Simulation summary

## monoclinic hafnia [No. 14]
DFT (PBE) results
shortest interatomic distance involving Hf: 2.054 Å